{"formula": "Ni2Cu2In5Bi", "sg": "P3m1", "case": "on the lattice of Ni2Ag2In5Bi", "xc": "r2SCAN+rVV10", "DOS near E_F (about ±0.2 eV) [states/eV per atom]": 0.454}
{"formula": "VNi2Te6", "sg": "C2/m", "xc": "rVV10", "lowest zone-center optical phonon frequency (negative if imaginary) [1/cm]": 39.63}
{"formula": "tetragonal LaBi₂O₄Cl", "sg": "P4/mmm", "xc": "DFT (PBEsol)", "formation enthalpy [eV atom⁻¹]": -2.05}
{"formula": "triclinic MnBiAsO₅", "sg": "P-1", "xc": "hybrid DFT (HSE06)", "formation enthalpy [eV atom⁻¹]": -1.55}